DFT results

SrCaHf2Sb4 (space group P2/m) by PBEsol -> computed band gap 0.00 eV
Cd2TaNbO7 (space group Cm) by mTASK (remark: doubtful) -> hole conductivity effective mass (directional harmonic mean) 1.850 m₀
Nb2WRh3Al6 (space group Cmmm) by HSE06 -> mean atomic volume 14.5 Å3/atom
BaAg2SnSe3Te (space group P1) by PBEsol -> a 6.614 Å, unit cell dimension b 6.616 Å, c-axis length 6.754 Å, ρ 6.108 g/cm³, nearest-neighbor distance averaged over all atoms 2.665 Å, mean Se–neighbor distance (2 nearest neighbors) 2.559 Å
TaNbW2 (space group P4/mmm) by HSE06 -> DOS near EF (about ±0.4 eV) 0.661 states/eV per atom
(100) TiSiC2 surface (space group P-4m2), 7.9 Å film by r2SCAN -> E_vac − E_CBM 3.76 eV
IrTe5 (space group C2/m), (010) surface, 10.2 Å film by r2SCAN -> DOS near EF (about ±0.2 eV) 0.517 states/eV per atom
BaMoSbO6 (space group P312), neutral native O interstitial, 27-atom cell, from the pure elements by rVV10 (remark: doubtful: it includes the strain energy of another functional's geometry) -> defect formation energy -0.77 eV
CuIrS2 (space group P2/m), (100) surface, 5.9 Å film by HSE06 -> computed minimum direct band gap 1.577 eV
Hf5RhSb2 (space group I4/mcm) by r2SCAN -> DOS near EF (about ±0.4 eV) 0.893 states/eV per atom
La2Ru5Si4 (space group Fmmm) by LDA (remark: doubtful: it includes the strain energy of another functional's geometry) -> ΔHf -0.74 eV atom⁻¹
ZrSn4S10 (space group C2/m), 2D form, 1 layer by HISS -> computed minimum direct band gap 2.612 eV, hole conductivity effective mass (directional harmonic mean) 0.384 m₀